[r2SCAN+rVV10] a single Rh adatom at an A step (with a square microfacet), with Si in every second site of its edge, of Rh(111) (remark: the adatom is metastable, as it's lower once it enters or rearranges the surface; the slab's magnetism may be an artefact; the added element's arrangement is assumed): relative energy of the lower-edge step site (terrace = 0) = -1.363 eV
[PBEsol] single Ir adatom at an Cu-substituted B-type step of Ir(111), with every second edge atom replaced by Cu (remark: the adatom is metastable, as it's lower once it enters or rearranges the surface; the added element's arrangement is assumed): relative energy of the lower-edge step site (terrace = 0) = -1.023 eV
[PBEsol] single Cu adatom at an Ta-substituted B-type step of Cu(111), with every second edge atom replaced by Ta (remark: the adatom is metastable, as it's lower once it enters or rearranges the surface; the added element's arrangement is assumed): relative energy of the lower-edge step site (terrace = 0) = -0.927 eV
[PBEsol] single Rh adatom at an A step (with a square microfacet) of Ru(0001): relative energy of the lower-edge step site (terrace = 0) = -1.170 eV